{"compound": "Al substituting for Rh at the Σ3 (111)[1-10] symmetric tilt grain boundary in RhAl with the CsCl structure", "system": "substituting on the most compressed Rh site, one antisite atom per 0.61 nm²", "method": "DFT (r2SCAN)", "remark": "not checked against measurements; the antisite atom relaxes over 1 Å off that site", "segregation energy from substitutional solution in the RhAl bulk (negative when the solute is bound) [eV]": -1.80}
{"compound": "Cl substituting for Al at the coincidence interface of RhAl(110) with O-terminated α-quartz SiO2(0001)", "system": "substituting for Al 0.8 Å from the interface plane, one solute atom per 1.25 nm², matched at 10:6 surface cells, rotated by 0°, SiO2 strained by 0.9% and -1.1%", "method": "DFT (r2SCAN)", "remark": "not checked against measurements; an idealized interface, with no sites tried inside the SiO2; the partner has distorted; a lower structure may exist; a lower, rearranged form isn't counted", "segregation energy from substitutional solution in the RhAl bulk (negative when the solute is bound) [eV]": -1.84}